{"formula": "La3CoIn", "sg": "P63/mmc", "xc": "r2SCAN", "imaginary dielectric function ε_2 (interband only) at 0.5 eV": 49, "imaginary dielectric function ε_2 (interband only) at 0.75 eV": 50, "imaginary dielectric function ε_2 (interband only) at 1 eV": 41, "imaginary dielectric function ε_2 (interband only) at 1.25 eV": 43, "imaginary dielectric function ε_2 (interband only) at 1.5 eV": 32, "imaginary dielectric function ε_2 (interband only) at 2 eV": 18}
{"formula": "BaYAu", "sg": "P4/nmm", "xc": "r2SCAN", "imaginary dielectric function ε_2 (interband only) at 3 eV": 6.6, "imaginary dielectric function ε_2 (interband only) at 5 eV": 6.0}
{"formula": "CaAgAuGa2", "sg": "Imm2", "xc": "r2SCAN", "imaginary dielectric function ε_2 (interband only) at 3 eV": 8.0, "imaginary dielectric function ε_2 (interband only) at 5 eV": 5.8}
{"formula": "ScZnGa6", "sg": "Cmmm", "xc": "r2SCAN", "imaginary dielectric function ε_2 (interband only) at 3 eV": 15, "imaginary dielectric function ε_2 (interband only) at 5 eV": 4.8}
{"formula": "Ti2TaNb", "sg": "P4/mmm", "xc": "r2SCAN", "imaginary dielectric function ε_2 (interband only) at 0.5 eV": 81, "imaginary dielectric function ε_2 (interband only) at 0.75 eV": 61, "imaginary dielectric function ε_2 (interband only) at 1 eV": 59, "imaginary dielectric function ε_2 (interband only) at 1.25 eV": 29, "imaginary dielectric function ε_2 (interband only) at 1.5 eV": 17, "imaginary dielectric function ε_2 (interband only) at 2 eV": 12}
{"formula": "Ca3Ge2Si2", "sg": "Immm", "xc": "r2SCAN", "imaginary dielectric function ε_2 (interband only) at 3 eV": 15, "imaginary dielectric function ε_2 (interband only) at 5 eV": 7.6}
{"formula": "Zr4ZnGaN2", "sg": "P-6m2", "xc": "r2SCAN", "imaginary dielectric function ε_2 (interband only) at 3 eV": 13, "imaginary dielectric function ε_2 (interband only) at 5 eV": 6.4}
{"formula": "SbP2", "sg": "C2/m", "xc": "r²SCAN+rVV10", "imaginary dielectric function ε_2 (interband only) at 3 eV": 9.6, "imaginary dielectric function ε_2 (interband only) at 5 eV": 14}
{"formula": "Sc2ZrNiIr2Al3", "sg": "Amm2", "xc": "r2SCAN", "imaginary dielectric function ε_2 (interband only) at 0.5 eV": 61, "imaginary dielectric function ε_2 (interband only) at 0.75 eV": 41, "imaginary dielectric function ε_2 (interband only) at 1 eV": 33, "imaginary dielectric function ε_2 (interband only) at 1.25 eV": 29, "imaginary dielectric function ε_2 (interband only) at 1.5 eV": 23, "imaginary dielectric function ε_2 (interband only) at 2 eV": 21}
{"formula": "Ti2NbSnN", "sg": "Cmcm", "xc": "r2SCAN", "imaginary dielectric function ε_2 (interband only) at 3 eV": 15, "imaginary dielectric function ε_2 (interband only) at 5 eV": 11}
{"formula": "Mg4PtAg2", "sg": "R-3m", "xc": "r2SCAN", "imaginary dielectric function ε_2 (interband only) at 0.5 eV": 40, "imaginary dielectric function ε_2 (interband only) at 0.75 eV": 42, "imaginary dielectric function ε_2 (interband only) at 1 eV": 32, "imaginary dielectric function ε_2 (interband only) at 1.25 eV": 35, "imaginary dielectric function ε_2 (interband only) at 1.5 eV": 33, "imaginary dielectric function ε_2 (interband only) at 2 eV": 16}
{"formula": "LaBi2RuO8", "sg": "Cmmm", "xc": "r2SCAN", "imaginary dielectric function ε_2 (interband only) at 0.5 eV": 11, "imaginary dielectric function ε_2 (interband only) at 0.75 eV": 12, "imaginary dielectric function ε_2 (interband only) at 1 eV": 6.5, "imaginary dielectric function ε_2 (interband only) at 1.25 eV": 3.1, "imaginary dielectric function ε_2 (interband only) at 1.5 eV": 2.0, "imaginary dielectric function ε_2 (interband only) at 2 eV": 3.4}
{"formula": "Y2HfRh5B2", "sg": "P4/mbm", "xc": "r2SCAN", "imaginary dielectric function ε_2 (interband only) at 0.5 eV": 63, "imaginary dielectric function ε_2 (interband only) at 0.75 eV": 50, "imaginary dielectric function ε_2 (interband only) at 1 eV": 30, "imaginary dielectric function ε_2 (interband only) at 1.25 eV": 23, "imaginary dielectric function ε_2 (interband only) at 1.5 eV": 18, "imaginary dielectric function ε_2 (interband only) at 2 eV": 15}
{"formula": "PdPt14Sb", "sg": "Cmmm", "xc": "r2SCAN", "imaginary dielectric function ε_2 (interband only) at 0.5 eV": 125, "imaginary dielectric function ε_2 (interband only) at 0.75 eV": 69, "imaginary dielectric function ε_2 (interband only) at 1 eV": 43, "imaginary dielectric function ε_2 (interband only) at 1.25 eV": 30, "imaginary dielectric function ε_2 (interband only) at 1.5 eV": 25, "imaginary dielectric function ε_2 (interband only) at 2 eV": 18}
{"formula": "Ag4SbS4", "sg": "Cmcm", "xc": "r2SCAN", "imaginary dielectric function ε_2 (interband only) at 0.5 eV": 0.45, "imaginary dielectric function ε_2 (interband only) at 0.75 eV": 3.8, "imaginary dielectric function ε_2 (interband only) at 1 eV": 4.3, "imaginary dielectric function ε_2 (interband only) at 1.25 eV": 3.9, "imaginary dielectric function ε_2 (interband only) at 1.5 eV": 2.2, "imaginary dielectric function ε_2 (interband only) at 2 eV": 2.5}
{"formula": "BaSrAuGa", "sg": "Amm2", "xc": "r2SCAN", "imaginary dielectric function ε_2 (interband only) at 3 eV": 5.6, "imaginary dielectric function ε_2 (interband only) at 5 eV": 5.4}
{"formula": "CaThGa3", "sg": "Cmcm", "xc": "r2SCAN", "imaginary dielectric function ε_2 (interband only) at 3 eV": 11, "imaginary dielectric function ε_2 (interband only) at 5 eV": 8.8}
{"formula": "TbRe2SiC", "sg": "Cmcm", "xc": "r2SCAN", "imaginary dielectric function ε_2 (interband only) at 3 eV": 13, "imaginary dielectric function ε_2 (interband only) at 5 eV": 8.3}
{"formula": "Ba3Rh4Ga4", "sg": "I-43m", "xc": "r2SCAN", "imaginary dielectric function ε_2 (interband only) at 0.5 eV": 68, "imaginary dielectric function ε_2 (interband only) at 0.75 eV": 44, "imaginary dielectric function ε_2 (interband only) at 1 eV": 16, "imaginary dielectric function ε_2 (interband only) at 1.25 eV": 20, "imaginary dielectric function ε_2 (interband only) at 1.5 eV": 23, "imaginary dielectric function ε_2 (interband only) at 2 eV": 11}
{"formula": "CaIrAl6", "sg": "P4/mmm", "xc": "r2SCAN", "imaginary dielectric function ε_2 (interband only) at 0.5 eV": 96, "imaginary dielectric function ε_2 (interband only) at 0.75 eV": 50, "imaginary dielectric function ε_2 (interband only) at 1 eV": 28, "imaginary dielectric function ε_2 (interband only) at 1.25 eV": 17, "imaginary dielectric function ε_2 (interband only) at 1.5 eV": 15, "imaginary dielectric function ε_2 (interband only) at 2 eV": 12}
{"formula": "SrCaCu10", "sg": "Pmmm", "xc": "r2SCAN", "imaginary dielectric function ε_2 (interband only) at 0.5 eV": 54, "imaginary dielectric function ε_2 (interband only) at 0.75 eV": 26, "imaginary dielectric function ε_2 (interband only) at 1 eV": 23, "imaginary dielectric function ε_2 (interband only) at 1.25 eV": 20, "imaginary dielectric function ε_2 (interband only) at 1.5 eV": 14, "imaginary dielectric function ε_2 (interband only) at 2 eV": 9.6}
{"formula": "FrZn2F6", "sg": "P-31m", "xc": "r2SCAN", "imaginary dielectric function ε_2 (interband only) at 3 eV": 0.15, "imaginary dielectric function ε_2 (interband only) at 5 eV": 0.03}
{"formula": "orthorhombic Zr7Ni10", "sg": "Cmce", "xc": "r2SCAN", "imaginary dielectric function ε_2 (interband only) at 0.5 eV": 121, "imaginary dielectric function ε_2 (interband only) at 0.75 eV": 65, "imaginary dielectric function ε_2 (interband only) at 1 eV": 41, "imaginary dielectric function ε_2 (interband only) at 1.25 eV": 31, "imaginary dielectric function ε_2 (interband only) at 1.5 eV": 26, "imaginary dielectric function ε_2 (interband only) at 2 eV": 19}
{"formula": "NdPtGe2", "sg": "Immm", "xc": "r2SCAN", "imaginary dielectric function ε_2 (interband only) at 3 eV": 16, "imaginary dielectric function ε_2 (interband only) at 5 eV": 9.9}
{"formula": "IrPd3Pt12", "sg": "P4/mmm", "xc": "r2SCAN", "imaginary dielectric function ε_2 (interband only) at 3 eV": 11, "imaginary dielectric function ε_2 (interband only) at 5 eV": 4.4}
{"formula": "ZrCuAu2Zn2", "sg": "P-3m1", "xc": "r2SCAN", "imaginary dielectric function ε_2 (interband only) at 0.5 eV": 75, "imaginary dielectric function ε_2 (interband only) at 0.75 eV": 48, "imaginary dielectric function ε_2 (interband only) at 1 eV": 35, "imaginary dielectric function ε_2 (interband only) at 1.25 eV": 31, "imaginary dielectric function ε_2 (interband only) at 1.5 eV": 24, "imaginary dielectric function ε_2 (interband only) at 2 eV": 13}
{"formula": "Sc2ZnS", "sg": "Cmcm", "xc": "r2SCAN", "imaginary dielectric function ε_2 (interband only) at 0.5 eV": 50, "imaginary dielectric function ε_2 (interband only) at 0.75 eV": 57, "imaginary dielectric function ε_2 (interband only) at 1 eV": 31, "imaginary dielectric function ε_2 (interband only) at 1.25 eV": 22, "imaginary dielectric function ε_2 (interband only) at 1.5 eV": 16, "imaginary dielectric function ε_2 (interband only) at 2 eV": 8.3}
{"formula": "Ga5Ge", "sg": "Cmmm", "xc": "r2SCAN", "imaginary dielectric function ε_2 (interband only) at 3 eV": 6.6, "imaginary dielectric function ε_2 (interband only) at 5 eV": 1.3}
{"formula": "Ti2Pt2In", "sg": "P42/mnm", "xc": "r2SCAN", "imaginary dielectric function ε_2 (interband only) at 0.5 eV": 50, "imaginary dielectric function ε_2 (interband only) at 0.75 eV": 54, "imaginary dielectric function ε_2 (interband only) at 1 eV": 42, "imaginary dielectric function ε_2 (interband only) at 1.25 eV": 39, "imaginary dielectric function ε_2 (interband only) at 1.5 eV": 36, "imaginary dielectric function ε_2 (interband only) at 2 eV": 26}
{"formula": "Fe3Pt", "sg": "R-3m", "xc": "r2SCAN", "imaginary dielectric function ε_2 (interband only) at 3 eV": 13, "imaginary dielectric function ε_2 (interband only) at 5 eV": 6.0}
{"formula": "RhCuZn2", "sg": "P4/mmm", "xc": "r2SCAN", "imaginary dielectric function ε_2 (interband only) at 3 eV": 13, "imaginary dielectric function ε_2 (interband only) at 5 eV": 9.1}
{"formula": "Y3Ru2Ga3", "sg": "Cmcm", "xc": "r2SCAN", "imaginary dielectric function ε_2 (interband only) at 3 eV": 13, "imaginary dielectric function ε_2 (interband only) at 5 eV": 6.4}